Computed values

We ran HSE on monoclinic PtMnO4 (space group P2/m, No. 10) and found that its calculated electronic band gap is 1.12 eV. When tetragonal BeMn3Si4 (space group P4/mmm, No. 123) is calculated with anisotropic Eliashberg theory in PBEsol, the Tc (aniso. Eliashberg) is 0.7 K.